4H-SiC, P–P defect pair (P_{C}–P_{Si}), on the hexagonal site of C and the quasi-cubic site of Si, net spin 1 μB at charge +1 and 0 μB at charge 0 by DD-r²SCAN (remark: one charge is never the lowest (negative U)) → configuration-coordinate difference ΔQ between the q = +1 and q = 0 equilibrium geometries 1.58 amu^½ Å, maximum atomic displacement between charge states +1 and 0 0.26 Å